Computed values

We ran r2SCAN on Fe5AsTe3 in P4mm, #99 and found that its net spin moment is 0.00 μB/atom. When TlCl (thallous chloride) in Cmcm, #63 is calculated with r²SCAN+rVV10, the net spin moment is 0.00 μB/atom. We ran r2SCAN on CaNb3C3 in I4132 and found that its net spin moment is 0.00 μB/atom. We ran HSE06 on Zn2TeO5 in Cmcm, #63 and found that its net spin moment is 0.00 μB/atom. When Mg2TeSe in P-4m2 is calculated with r²SCAN+rVV10, the net spin moment is 0.00 μB/atom. We ran r2SCAN on PtNi2V2 in Immm, #71 and found that its net spin moment is 0.00 μB/atom. When TiLa3Sb5 in P6_3/mcm, #193 is calculated with r²SCAN+rVV10, the net spin moment is 0.00 μB/atom. When KVO2(OH)2 (potassium dihydrogen vanadate) in P2_1, #4 is calculated with r2SCAN, the net spin moment is 0.00 μB/atom. When Mg12GeAs3N4 in Im-3m is calculated with r2SCAN, the net spin moment is 0.00 μB/atom. We ran r2SCAN on MgGa5O8 in F-43m and found that its net spin moment is 0.00 μB/atom. When Fe2MnB3 in Cmcm, #63 is calculated with r2SCAN, the net spin moment is 1.04 μB/atom. We ran r2SCAN on Nb3Ag2O9 in P1, #1 and found that its net spin moment is 0.07 μB/atom. When GaNi7La16O24F16 in P-1, #2 is calculated with r²SCAN+U (remark: the magnetic order is undecided), the net spin moment is 0.05 μB/atom. When FeMg11GdSi11O36 in Pm, #6 is calculated with r2SCAN (remark: the magnetic order is undecided), the net spin moment is 0.03 μB/atom. We ran r2SCAN on Cu2SnBr5 in I4/m and found that its net spin moment is 0.00 μB/atom. When Be3WN4 in I-42m is calculated with r2SCAN, the net spin moment is 0.00 μB/atom. When AuPdCa2 in Amm2, #38 is calculated with r2SCAN, the net spin moment is 0.00 μB/atom. We ran HSE06 on HfTaC2 in R-3m and found that its net spin moment is 0.00 μB/atom. When Ir2GaO6 in Cmmm, #65 is calculated with r2SCAN, the net spin moment is 0.00 μB/atom. When ScNa3Ge2Se6 in P-31c, #163 is calculated with r²SCAN+rVV10, the net spin moment is 0.00 μB/atom. When Zr3O in P321, #150 is calculated with PBEsol, the net spin moment is 0.00 μB/atom. We ran r2SCAN on FeCo2P3 in Pnma and found that its net spin moment is 0.00 μB/atom. We ran r²SCAN+rVV10 on Cr7Al8Se20 in C2/m, #12 (remark: the magnetic order is undecided) and found that its net spin moment is 0.74 μB/atom. When Ti2HfC3 in P-3m1, #164 is calculated with r2SCAN, the net spin moment is 0.00 μB/atom. We ran r²SCAN+rVV10 on CsLi2Bi in Pmmn and found that its net spin moment is 0.00 μB/atom. We ran r2SCAN on GaCdON in P-3m1, #164 and found that its net spin moment is 0.00 μB/atom. When Y2V2Si3O12 in I-42d is calculated with r²SCAN+U+rVV10 (remark: the magnetic order is undecided), the net spin moment is 0.00 μB/atom. We ran r2SCAN on ScCaBO4 in Pnma, #62 and found that its net spin moment is 0.00 μB/atom. We ran r2SCAN on Pt2USr in Pmmn, #59 and found that its net spin moment is 0.00 μB/atom. We ran r²SCAN+rVV10 on In2AsSe in P-3m1 and found that its net spin moment is 0.00 μB/atom. When Fe6GeSb3 in Cmcm is calculated with r2SCAN, the net spin moment is 1.57 μB/atom. We ran r2SCAN on NaLi15O8 in R3m and found that its net spin moment is 0.00 μB/atom.